Simulation summary

- ScGaAl2N4 (space group Pm), -0.8% biaxial strain in the (001) plane: PBE static dielectric constant 10.6